Computed values

Formula	Symmetry	Theory	ΔE$_{f}$ [eV/atom]
PtAg$_{2}$Au$_{2}$	Cm, #8	HSE06	-0.03